Computed values

Within rev-vdW-DF2, loss of one H atom from adsorbed CH3CHCH to the surface, forming CH3CCH* and H*, on Si-terminated MoSi2(112) in the tetragonal phase (remark: this method missed its lab check; the surface itself rearranges; the saddle is mainly another motion than the bond's breaking) is found to have a forward barrier E_a,fwd, referenced to the adsorbed reactant of 1.40 eV.
an oxygen vacancy close to the interface between amorphous Al2O3 and (-201) β-Ga2O3 (1.1 Å into the β-Ga2O3 from interface 1, total charge +1, reaction: H in the O vacancy → the vacancy + H on a nearby anion) was studied in HISS (remark: one path at one site in one model; the products have a lower arrangement; not checked against measurements), where its back-reaction barrier, E_b,rev equals 0.44 eV and its ΔE = E_final − E_initial equals 1.33 eV.
Cleavage through a sheet of Fe on Cu sites in the (111) plane of Cu (Fm-3m) (4.52 Fe per nm² or 1 per 4 primitive cells of the plane, neutral cell, cut between atomic planes 2.06 Å apart) was studied in RPBE on rescaled r2SCAN geometries (remark: not checked against measurements), where its Griffith work of fracture after relaxation (both fracture surfaces together) equals 2.34 J/m2.
Within RPBE on rescaled rev-vdW-DF2 geometries, stepped Ru(10-15) with one Ru atom at a depth of 2.3 Å replaced by Ge (remark: the same calculation in rev-vdW-DF2 missed its lab check on pure metals) is found to have a reaction energy ΔE for host + Ge(s) → Ge-substituted host + Ru(s) of -0.08 eV and a segregation energy relative to the equivalent site 3.9 Å below the surface (negative if this site is favored) of -0.29 eV.
Within r2SCAN on r2SCAN+rVV10 geometries, an N atom (in C6H17HfN2O; bonded to 2 C and Hf; one of 2 alike) of the adsorbed product of the step O-Hf(NEtMe)3* + H2O → O-Hf(NEtMe)2(OH)* + HNEtMe (earlier: Hf(NEtMe)4 binds at O-H and loses NEtMe as HNEtMe) on hydroxylated α-Al2O3(0001), with 15.3 bridging OH per nm² (coverage 0.73 per nm²) (remark: the product may have lower forms) is found to have a Bader atomic charge q(N) in the electronic ground state of -1.29 e, a Bader charge of N with the core hole (hole charge included) of -1.20 e and an extra electrons in the adsorbate's Bader volumes with the core hole relative to the ground state (overestimate of charge transfer) of 0.15.
polar orthorhombic (Pca21) ZrO2 with Al on 6.25% of the cation sites and W on 3.12% of the cation sites (stress-free, one quasi-random Zr29Al2WO64 cell) was studied in r2SCAN+rVV10, where its cell volume divided by the number of cation sites equals 33.76 Å³ and its mean anion polar displacement (fluorite reference) equals 0.222 Å.
Ti on Mo's site in free-standing monolayer 2H-MoS2 was studied in r2SCAN+rVV10 + SOC (remark: such values missed their lab check), where its (+/0) defect level above the top of the valence band equals -0.21 eV, its donor ionization energy (+/0) equals 1.94 eV, its vacuum-aligned ε(+1/0) equals -6.34 eV, its acceptor ionization energy (0/-) equals 0.68 eV, its (0/-) defect level below the bottom of the conduction band equals 1.05 eV and its vacuum-aligned ε(0/-1) equals -5.45 eV.
Within transition-state theory on r2SCAN+rVV10, the reaction Si-O + H2 → Si-H + H-O of one molecule with one Si-O bond in Si32P4O74 supercell representing PSG with Si/P = 8 (at one 1.63 Å bond picked for a low transition state, with the attacked Si bonded to 4 O, and the leaving O to 2 Si at an angle of 132° to the bond) (remark: not checked against measurements; the glass is a bond-switching model; no tunnelling or back reaction) is found to have a base-10 logarithm of the ZPE-inclusive rate prefactor in s⁻¹ at 25 °C of 10.7, a decadic logarithm of the rate coefficient in s⁻¹ for a molecule in the site neighbouring the bond at 400 °C of -6.0, a log10 per-bond rate (s⁻¹, equilibrated with 1 bar of gas, 400 °C) of -9.5, a base-10 logarithm of the ZPE-inclusive rate prefactor in s⁻¹ at 400 °C of 10.7, a decadic logarithm of the rate coefficient in s⁻¹ for a molecule in the site neighbouring the bond at 900 °C of 1.0 and a log10 per-bond rate (s⁻¹, equilibrated with 1 bar of gas, 900 °C) of -2.6.
Within CCSD(T)//ωB97X-D3(BJ), the gas-phase dissociative electron attachment e⁻ + Ti(OEt) → Ti + OEt⁻ (remark: not checked against measurements; a ground state's spin is unsure) is found to have a thermochemical reaction threshold ΔE(0 K) of 2.24 eV.
the formation of the loosely bound complex B(NH3)⁻ and a free Cl atom by DEA to BCl(NH3) in the gas phase was studied in ωB97M-V//ωB97X-D3(BJ) (remark: not checked against measurements), where its thermochemical reaction threshold ΔE(0 K) equals 1.25 eV.
Within r2SCAN+rVV10//rev-vdW-DF2, the surface reaction RuCl2(CO)3(ads) + SiH3(ads) → RuCl(CO)3(ads) + SiH3Cl(ads) on the Ru/Si-terminated (110) surface of CsCl-type RuSi (remark: this method puts whole depositions too far uphill) is found to have a reaction energy with each species adsorbed separately of -0.60 eV.
the H adatom on acetylacetonate-covered Rh(111) (1.9 ligands nm⁻²) (1.57 nm² cell, acac: acetylacetonate) was studied in r2SCAN+rVV10//rev-vdW-DF2 (remark: the same calculation in rev-vdW-DF2 missed its lab check on clean surfaces; the slab's lower magnetic state isn't used), where its formation energy referenced to gas-phase H2 equals -0.52 eV.
Within r²SCAN, the Lu vacancy on Al/Lu-terminated C15 Al2Lu(110) (ideal cut, lowest-energy termination) (remark: this method missed its lab check on pure metals' adatoms; a lower electronic state may exist; this ideal face wouldn't be stable in equilibrium) is found to have a migration barrier along [-110] of 0.98 eV and an activation energy for diffusion along [-110] (formation + migration), stoichiometric crystal at 300 °C of 1.39 eV.
the reaction IrCp(CO)2* → IrCp(CO)* + CO* on Ir(211) was studied in optB88-vdW//rev-vdW-DF2 (remark: the same calculation in rev-vdW-DF2 missed its lab check; it probably has a faster way to split), where its apparent activation energy relative to the gas-phase reactant equals -4.67 eV.
La in place of Hf paired with a vacancy of O at the 180° domain wall on (010) in polar orthorhombic (Pca21) Hf0.5Zr0.5O2 (with the tetragonal pattern kept and the polar layers in register, cations ordered in planes that alternate along c, charge +1, defect at (0, 0, 0) and (0.25, -0.25, 0.25) of the non-polar parent's cell, 3-fold O site, one defect per 53 Å² of wall) was studied in r2SCAN+rVV10 (remark: the defect changes its form as the wall passes), where its minimum bond length at La in the minimum-energy configuration at the domain wall equals 2.33 Å and its net atomic charge of La from Bader analysis, most stable site at the DW equals 2.15 e.
an adatom of S on free-standing monolayer 1T-SnS2 was studied in HSE (remark: one charge is never the lowest in HSE06 (negative U); such values missed their lab check), where its (2+/+) defect level above the top of the valence band equals 0.79 eV, its (2+/+) defect level below the bottom of the conduction band equals 1.74 eV, its vacuum-aligned ε(+2/+1) equals -6.66 eV, its (+/0) defect level above the top of the valence band equals 0.68 eV, its donor ionization energy (+/0) equals 1.85 eV and its vacuum-aligned ε(+1/0) equals -6.77 eV.
Within r²SCAN, 3C-SiC (F-43m) containing 1.5×10²¹ cm⁻³ of substitutional Sn_C (3.12% of the C sublattice) (periodic array of neutral dopants, at the undoped r2SCAN lattice, no spin-orbit coupling) (remark: not checked against measurements) is found to have a doping-induced conduction band edge shift (aligned at the host cores) of -0.022 eV, a band-unfolding weight of the CBM state of 95 % and a proportion of the CBM wavefunction residing on Sn of 3.6 %.
A Si substitutional on F in rhombohedral YOF (R-3m) was studied in G0W0 from r2SCAN + r2SCAN relaxation energies (remark: the host's gap may be too narrow; not converged with the cell's size; not checked against measurements), where its acceptor ionization energy (0/-) equals 5.53 eV.
Within CCSD(T)//PBE0-D3(BJ), the gas-phase reaction SbH2(iPr) → SbH2 + iPr is found to have an enthalpy of bond dissociation at 298 K of 217.5 kJ/mol.
A C atom (bonded to H, N and C; one of 2 alike) of intact adsorbed pyridine on hydroxylated m-ZrO2(-111) at a bridging OH coverage of 4.5 nm⁻² (coverage 0.75 per nm²) was studied in HSE06 ΔSCF on r2SCAN+rVV10 geometries (remark: its lab check passed, but had no case like this), where its C 1s BE (vs. E_vac of the adsorbate-free surface, one-point calibration to experiment) equals 290.82 eV.
the electron-induced heterolysis ZrCl2(OH)2 → ZrCl2(OH)⁺ + OH⁻ in the gas phase was studied in ωB97M-V//ωB97X-D3(BJ) (remark: not checked against measurements), where its thermochemical reaction threshold ΔE(0 K) equals 11.07 eV.
The Zn vacancy next to a Sn substitutional on In in monoclinic InGaZnO4 (P2/m) (Ga and Zn ordered in rows, charge 0, spin 1/2, on the In site with 6 O at a mean 2.19 Å, about C1 symmetry, nucleus: Sn with 6 O at 2.02 to 2.15 Å, part of the defect, 4.66 Å from the atom with the most spin) was studied in DD-PBE0 on HSE06 geometries (remark: this charge is never the stable one), where its atomic spin population (Voronoi partitioning) equals 0.000 electrons.
Within scalar-relativistic Hartree-Fock, the B + S system (two neutral atoms in free space) (lowest electronic state found, relative to the separate atoms) (remark: not checked against measurements) is found to have a pair interaction energy at an interatomic distance of 0.7 Å of 93.72 eV, a pair interaction energy at an interatomic distance of 0.8 Å of 60.83 eV, a pair interaction energy at an interatomic distance of 0.9 Å of 37.51 eV, a pair interaction energy at an interatomic distance of 1 Å of 21.14 eV, a pair interaction energy at an interatomic distance of 1.1 Å of 10.29 eV and a pair interaction energy at an interatomic distance of 1.2 Å of 3.476 eV.
The reaction MoCl5 → MoCl4* + Cl* at a full inhibitor layer of 2,2,6,6-tetramethyl-3,5-heptanedione (enol) (bound by Hthd → C11H19O2* + ½ H2; 1.3 per nm²) on bare Mo(110) (1.54 nm² cell, gas at 10 Pa) was studied in transition-state theory on r2SCAN+rVV10 (remark: not checked against measurements; an upper limit; with estimated vibrations), where its lg of the reactive collision probability at the surface at 400 °C equals 0.0.